Relaxed structures from a DFT study of the aqueous cleavage of the Si-Si bond of SiH3-SiH3 (a cluster model of silicon) by water; 2 further explicit waters

They can include metastable forms and fragments. Learned potentials proposed many of the starting structures.

The reactants' complex (12 H, 3 O and 2 Si atoms, singlet), relaxed in B3LYP-D4 in a continuum of water:
17
pbc="F F F"
Si -1.814 -0.451 0.964
Si -0.412 1.394 1.34
O -0.207 0.626 -2.573
O 2.011 -0.249 -1.168
O 1.539 -2.089 0.845
H -3.225 0.01 0.87
H -1.466 -1.143 -0.303
H -1.714 -1.421 2.086
H 0.98 0.964 1.629
H -0.399 2.285 0.15
H -0.912 2.176 2.503
H -0.527 1.447 -2.166
H -0.938 -0.002 -2.456
H 1.221 0.045 -1.68
H 1.688 -1.425 0.131
H 1.548 -1.571 1.663
H 2.627 -0.595 -1.832

The products' complex (12 H, 3 O and 2 Si atoms, singlet), relaxed in B3LYP-D4 in a continuum of water:
17
pbc="F F F"
Si -2.053 0.749 0.158
Si 1.211 0.176 -2.287
O -0.632 1.58 0.268
O 1.306 0.466 1.756
O 0.471 -2.137 1.442
H -1.868 -0.583 -0.474
H -2.67 0.544 1.496
H -2.958 1.568 -0.682
H 1.988 1.261 -1.644
H 1.997 -0.376 -3.421
H -0.073 0.707 -2.802
H 0.094 1.2 0.835
H 0.95 -0.908 -1.311
H 1.041 -0.486 1.719
H 0.383 -2.229 0.479
H -0.434 -2.243 1.776
H 1.248 0.71 2.692

An intermediate (12 H, 3 O and 2 Si atoms, singlet), relaxed in B3LYP-D4 in a continuum of water:
17
pbc="F F F"
Si 1.533 -0.088 2.107
Si 0.793 1.458 -1.668
O 0.205 -0.164 1.103
O -1.893 -0.63 -1.601
O -1.87 -1.55 0.698
H 1.815 1.318 2.482
H 1.186 -0.881 3.307
H 2.726 -0.663 1.439
H 1.295 1.054 -3.044
H 2.121 1.892 -1.065
H 0.243 2.832 -2.011
H 0.267 0.282 0.188
H -1.008 -1.074 1.005
H -2.651 -0.046 -1.774
H -1.097 -0.023 -1.541
H -1.968 -1.21 -0.315
H -1.698 -2.509 0.689
